Calculated properties

PBEsol+D3 predicts that Te on the I site (TeI) in AlICl₆ (P2₁) (site fraction 1/6) (remark: doubtful: it includes the strain energy of another functional's geometry) has a substitution energy E_sub of -0.2 eV.
DFT-HSE06 gives Sn substituting for Bi (site 2 of 2) in Pb3Bi2S6 (C2/m) (12.5% Sn) a calculated electronic gap between occupied and empty levels of 0.000 eV.
HSE06+D3 predicts that a 2D sheet of Sc₂CF₂ (P3̄m1) (2 monolayers) has a cleavage energy of 0.4 J m-2.
DFT-r2SCAN gives Zr₂TiGeO₈(100) surface (Cmmm) (d_slab = 9.9 Å) a surface energy γ of 1.1 J m-2.
DFT-PBEsol predicts that the (110) surface of Ni2AgCuIn8 (P422) (4.6 Å film) has an electron work function of 4.2 eV.
HISS predicts that IrNi₃CuAl₅(110) surface (P4mm) (d_slab = 8.2 Å) has a calculated E_gap of 0.0 eV.
DFT-HSE06 gives Co₅CuAl₆ (Cmmm) an average DOS within approximately ±0.4 eV of the Fermi level of 0.242 states/eV per atom, a near-EF spin polarization of -1.90 % and a highest spin moment of any atom of 1.211 Bohr magnetons.
DFT-r2SCAN predicts that ordered Ta₀.₇₅Nb₀.₂₅S₂ (Immm) (remark: doubtful: the cell and its end members may not have kept one structure) has a ΔE_mix vs. P42/mnm NbS₂ and P42/mnm TaS₂ of -3.213 meV per atom.
PET-OMAD-S (machine-learned potential) predicts that Y₄AuCu₂Zn(101̄0) surface (R3̄m) (d_slab = 5.7 Å) has a surface energy γ of 1.1 J m-2.
DFT-r2SCAN gives InGa₂N₂As(010) surface (Imm2) (d_slab = 7.3 Å) a surface energy γ of 0.9 J m-2.
rev-vdW-DF2 predicts that a neutral vacancy on the Pd sublattice (VPd) (8-fold site) in Pd₃AgCu₂ (P4/mmm) (pure-element reservoirs, 24-atom supercell) (remark: doubtful: it includes the strain energy of another functional's geometry) has a ΔEf of 1.1 eV.
DFT-HSE06 gives a neutral vacancy on the Mo sublattice (VMo) in Ba₂MoO₄ (I4/mmm) (pure-element reservoirs, 35-atom supercell) (remark: doubtful: it includes the strain energy of another functional's geometry) a ΔEf of 0.2 eV.
DFT-PBEsol gives a neutral vacancy on the O sublattice (VO) in SnSiO₃ (R3̄) (pure-element reservoirs, 30-atom supercell) a ΔEf of 5.4 eV.
PET-MAD-S 1.6 (machine-learned potential) predicts that SrRuRhP₂ (I4̄m2) has a formation energy of -1.1 eV/atom.
DFT-PBEsol predicts that Se on the Cl site (SeCl) in LiH₂OCl (Pmma) (site fraction 1/8) has a total spin magnetic moment of the cell of 1 Bohr magnetons and a highest spin moment of any atom of 0.420 Bohr magnetons.
SevenNet-l3i5 (machine-learned potential) gives Fe₅Co₆Ga (Immm) a lowest optical-branch frequency at the BZ center (negative for an imaginary mode) of -53.80 cm⁻¹.
DFT-PBEsol predicts that a (110) thin film of SrTl (about 8 Å thick, with magnesium in place of the outermost strontium) has an electron work function of 3.7 eV.
DFT-r2SCAN predicts that Pt(111) surface (d_slab = 9.0 Å) has an average nearest-neighbor distance of 2.778 Å, an extent of the slab's atomic coordinates along the surface normal of 6.831 Å and a shortest nearest-neighbor distance of 2.770 Å.
r²SCAN+rVV10 gives Fe on the Co site (FeCo) (next to 9 Co and 3 Ni) in Co₃Ni₂Cu₃ (R3m) (16.7% Fe doping) an average DOS within approximately ±0.4 eV of the Fermi level of 0.749 states/eV per atom, a near-EF spin polarization of -59.24 %, a total spin magnetic moment of the cell of 14.14 Bohr magnetons and a highest spin moment of any atom of 2.894 Bohr magnetons.
PET-OMat-S (machine-learned potential) predicts that La3TiBi5 (P63/mcm) has a formation energy of -0.8 eV/atom.
optB88-vdW predicts that the (010) surface of LuO2 (C2/m) (3.6 Å film) (remark: doubtful: it includes the strain energy of another functional's geometry) has a surface energy γ of 1.5 J m-2.
DFT-r2SCAN gives TiIrZn₂(010) surface (P2₁/m) (d_slab = 8.5 Å) an average DOS within approximately ±0.2 eV of the Fermi level of 0.585 states/eV per atom.
DFT-HSE06 gives V₂RhPt₃ (Pmm2) a calculated E_gap of 0.0 eV.
r²SCAN+SOC gives Cu on the Al site (CuAl) in purple plague (AuAl₂) (Fm3̄m) (site fraction 1/32) (remark: doubtful) a substitution energy E_sub of 1.2 eV.
DFT-r2SCAN predicts that a neutral In-on-Mg antisite in MgIn2GeO6 (R3) (40-atom cell) has an average outward displacement of the defect's nearest neighbors of 0.042 Å and a largest displacement of a host atom of 0.102 Å.
DFT-r2SCAN gives S on the O site (SO) (site 2 of 5) in K₂MgH₄Cr₂O₁₀ (P1̄) (site fraction 1/20) a calculated max. energy gap near EF of 2.252 eV and a calculated electronic gap between occupied and empty levels of 2.252 eV.
r²SCAN+D3(BJ) predicts that TaMo₂Se₄S₂ (Cm) has a formation energy of -0.9 eV/atom.
DFT-HSE06 gives Rb on the Cs site (RbCs) (9-fold site) in Cs₃HSe₂O₈ phase III (site fraction 1/6) (remark: doubtful: the cells may differ in a second way, such as a distortion that only some of them made, so their differences needn't come from the stated change) a calculated max. energy gap near EF of 5.635 eV and a calculated electronic gap between occupied and empty levels of 5.635 eV.
DFT-PBEsol gives the (001) surface of Tl2RuCl2Br4 (C2/m) (5.8 Å film) a total magnetic moment per atom of 0.2 μB/atom.
DFT-PBEsol predicts that a neutral La vacancy in La2Ni4P3 (I-4m2) (36-atom cell, from the pure elements) has a ΔEf of 4.8 eV.
DFT-HSE06 gives Nb on the vanadium site (Nb_V) in NaCaVO₄ (Cmcm) (site fraction 1/4) a substitution energy E_sub of -0.1 eV.
Stillinger-Weber (force field) gives CdHg3Se2S2 (Cmm2) a G_Hill of 24.56 GPa, an E_VRH of 64.68 GPa, a maximum zone-centre vibrational frequency of the computational cell of 346.5 cm⁻¹, a ΔE_mix vs. P4̄3m CdHg₃Se₄ and P4̄3m CdHg₃S₄ of 3.939 meV per atom, a νH of 0.317 and a vL (polycrystal) of 3.532 km/s.